Computed values

Crystal  Symmetry  Method  Result
NaAlGeSe3  P21/m  r2SCAN+rVV10  hole mass along the b-axis 0.34 m_0; effective mass of holes at an angle of 20° to [101̄] 2.6 m_0; effective mass of holes at an angle of 5° to [101] 4.8 m_0
LiMoO2(AsO4)  Pna21  r2SCAN  hole mass along the b-axis 2.5 m_0; hole effective mass along the a axis 6.7 m_0; mh* (∥ c) 7.9 m_0
Sr6GaN5  P63/mcm  r2SCAN  ab-plane hole mass 2.6 m_0; mh* (∥ c) 3.4 m_0
orthorhombic barium plumbate  -  r2SCAN  hole effective mass along the a axis 0.44 m_0; mh* (∥ c) 0.99 m_0; hole mass along the b-axis 6.2 m_0
K₂SrUCl₈  P2/m  r2SCAN+U  mh* (∥ c) 24 m_0
C₁₃H₁₄N₆O₃  P1̄  r2SCAN+rVV10  hole effective mass mh* at 7° from the (100) normal 8.2 m_0; effective mass of holes at an angle of 13° to [011] 22 m_0; effective mass of holes at an angle of 8° to [011̄] 48 m_0
ordered Cs₀.₂Rb₀.₈I  R3̄m  r2SCAN+rVV10  ab-plane hole mass 2.8 m_0; mh* (∥ c) 4.7 m_0
C₁₂H₉Cl₂N₅OZn₂  C2/c  r2SCAN+rVV10  mh* (∥ c) 2.1 m_0; hole mass along the b-axis 30 m_0
CuUBr₆  C2  r2SCAN+rVV10  effective mass of holes at an angle of 14° to [101] 10 m_0; hole mass along the b-axis 17 m_0; effective mass of holes at an angle of 12° to [101̄] 24 m_0
Pa₂TeO₈  C2/m  r2SCAN  effective mass of holes at an angle of 21° to [101̄] 1.2 m_0; hole mass along the b-axis 1.8 m_0; effective mass of holes at an angle of 17° to [101] 3.9 m_0
BaGdAgSe₂S  Cmcm  r2SCAN+rVV10  hole effective mass along the a axis 0.45 m_0; hole mass along the b-axis 0.93 m_0; mh* (∥ c) 1.5 m_0
Sr₂TiMoO₆  C2/m  r2SCAN+U  effective mass of holes normal to the (100) plane 3.0 m_0; hole mass along the b-axis 4.8 m_0; mh* (∥ c) 7.5 m_0
Sc4V2O9  P-3c1  r2SCAN+U  ab-plane hole mass 31 m_0
CsCuPuSe₃  Cmcm  r2SCAN+rVV10  mh* (∥ c) 0.95 m_0; hole effective mass along the a axis 6.1 m_0
Zn₄MnSe₅  R3m  r2SCAN  ab-plane hole mass 2.9 m_0; mh* (∥ c) 11 m_0
Rb2KReO4  I-4  r2SCAN  ab-plane hole mass 16 m_0; mh* (∥ c) 3.2 m_0